{"formula": "Sn6SiC", "sg": "P3m1", "case": "+0.75% biaxial strain in the (0001) plane", "xc": "BEEF-vdW", "mean atomic volume [Å3/atom]": 30.3}
{"formula": "BaIrGe", "sg": "P4/nmm", "case": "+3% biaxial strain in the (001) plane", "xc": "SevenNet-0 (machine-learned potential)", "remark": "doubtful: it relaxed to a cell whose proportions differ from the given one's by over 8%", "mean atomic volume [Å3/atom]": 30.0}
{"formula": "tetragonal Y2AuCu", "sg": "P4/mmm, no. 123", "xc": "N12", "heat of formation [eV/atom]": -0.45}
{"formula": "monoclinic AlBiO3", "sg": "C2/m, no. 12", "case": "under biaxial strain of -1% in the (001) plane", "xc": "evGW0@r²SCAN", "calculated bandgap energy [eV]": 4.09}
{"formula": "tetragonal AlGa4N5", "sg": "I4/m, no. 87", "xc": "r²SCAN", "frequency of the lowest Γ-point optical mode (negative values denote imaginary frequencies) [cm-1]": 176.7, "one-third of the trace of the high-frequency dielectric tensor": 6.694, "n∞ (orientational average)": 2.587, "signed birefringence (nε − nω)": 0.013, "measured": "Al0.2Ga0.8N (alloy, P63mc): electronic permittivity = 4.65 (film, along c, strained on GaN, infrared reflectance fit)"}
{"formula": "tetragonal Zr2TiSn", "sg": "P4/mmm, no. 123", "xc": "SevenNet-l3i5 (machine-learned potential)", "heat of formation [eV/atom]": -0.33}
{"formula": "Zn3S2Te", "sg": "P3m1", "xc": "PET-MAD-S 1.6 (machine-learned potential)", "remark": "without LO-TO splitting", "highest Γ-point phonon frequency [cm-1]": 332}
{"formula": "monoclinic InGa2Al3As4Sb2", "sg": "Cm, no. 8", "case": "+1.5% [100] uniaxial strain", "xc": "r²SCAN", "frequency of the lowest Γ-point optical mode (negative values denote imaginary frequencies) [cm-1]": 46.42}